Computed values

Calculations on the point defect V_As⁰ (site 1 of 2) in Al₄PAs₂Sb (space group P3m1, #156) (32 atoms per supercell) with TPSS (remark: doubtful) yield a cell spin magnetic moment of 0.278 Bohr magnetons and a maximum spin magnetic moment on a single atom of 0.015 Bohr magnetons.

Calculations on the point defect As_Te (6-fold site) in GeBi₂Te₄ (space group R3̄m, #166) (on 1 of 16 sublattice sites) with rev-vdW-DF2 yield a unit-cell parameter a of 4.327 Å, a lattice parameter c of 41.05 Å, a doped-site bond distance d_avg, averaged over the 6 nearest neighbours of 2.948 Å and a ΔV/V (per-atom volumes) of -2.476 %.